formula & symmetry & system & method & remark & result \\
\hline
AsTe & No. 225 & +1.6% uniaxial strain along [111] & PBE & doubtful & electronic density of states near the Fermi level (within about 0.2 eV) 0.573 states/eV per atom; mean magnitude of the group velocity on the Fermi surface 14.24 10⁵ m/s \\
titanium niobium tantalum silicide (TiNb₂TaSi₄) & No. 25 & +1% uniaxial strain along [100] & PBE & - & electronic density of states near the Fermi level (within about 0.2 eV) 0.463 states/eV per atom \\
titanium niobium sulfide (TiNbS₄) & No. 65 & - & PBEsol & - & electronic density of states near the Fermi level (within about 0.2 eV) 0.483 states/eV per atom; total energy with respect to the R-3m structure -189.7 meV atom⁻¹ \\
TaAlN & P4/nmm & - & r²SCAN+rVV10 & - & electronic density of states near the Fermi level (within about 0.2 eV) 0.358 states/eV per atom \\
BaNiSTe & No. 25 & at 2 GPa & PBEsol & doubtful: the average over energy may be far from the value at the Fermi level itself, and can even change the other way & electronic density of states near the Fermi level (within about 0.2 eV) 0.577 states/eV per atom \\
HgCuSTe & No. 160 & - & LDA & - & electronic density of states near the Fermi level (within about 0.2 eV) 0.610 states/eV per atom \\
NaSr₂SiCl & No. 99 & - & LDA & - & electronic density of states near the Fermi level (within about 0.2 eV) 0.302 states/eV per atom \\
lithium titanium selenide (LiTiSe₂) & No. 164 & on the lattice of LiTiS2 & PBEsol & - & electronic density of states near the Fermi level (within about 0.2 eV) 0.431 states/eV per atom; mean magnitude of the group velocity on the Fermi surface 4.533 10⁵ m/s; Drude plasma energy ħω_p averaged over directions 4.147 eV; ab-plane unscreened plasma frequency 4.633 eV; unscreened plasma frequency along c 2.945 eV; ρ0λ averaged over transport directions 14.04 10⁻¹⁶ Ω m² \\
cobalt palladium silicide (Co₃PdSi₄) & No. 146 & on the lattice of Co3NiSi4 & PBEsol & - & electronic density of states near the Fermi level (within about 0.2 eV) 0.394 states/eV per atom \\
platinum nickel germanide (PtNiGe) & No. 194 & - & LDA & - & electronic density of states near the Fermi level (within about 0.2 eV) 0.633 states/eV per atom \\
titanium ruthenium iron oxide (Ti₂RuFeO₆) & No. 146 & - & AM05 & - & electronic density of states near the Fermi level (within about 0.2 eV) 0.551 states/eV per atom; spin polarization P close to the Fermi level -92.61 %; maximum spin magnetic moment on a single atom 3.462 μB \\
molybdenum phosphide (MoP) & No. 194 & - & revTPSS & - & electronic density of states near the Fermi level (within about 0.2 eV) 0.424 states/eV per atom \\